Computed values

[r2SCAN] Pt2NbAl (No. 123): shear modulus G = 79.6 GPa, elastic modulus = 214 GPa, Poisson's ratio (μ) = 0.34, ρ = 13.9 g/cc, K = 227 GPa, universal anisotropy index A^U = 1.2
[r2SCAN] LaPt4Zn (No. 65): bare intraband plasma frequency ħω_p = 5.27 eV, smallest principal value of unscreened ħω_p = 4.60 eV, plasmonic figure of merit −ε′/ε″ at 633 nm = 0.04, solar absorptance αs (opaque) = 40 %, visible transmittance T_vis at a film thickness of 10 nm = 22 %, average interband dielectric loss factor ε″ over the 800–2500 nm band = 30
[r2SCAN+U shifted to the HSE06 gap] K3Zn2NiF9 (No. 164): direct absorption edge (α = 1 μm⁻¹) = 6.61 eV, calculated absorption onset energy minus bandgap = 0.34 eV, direct absorption edge (α = 10 μm⁻¹) = 7.27 eV, direct contribution to the absorption coefficient at 589 nm = 0.00 per μm, limiting efficiency of a 0.5-micrometre-thick solar cell based on the direct absorption spectrum = 0.0 %
[r2SCAN] Ca2Pd6Sb3 (No. 189): atomic volume = 21.0 Å3/atom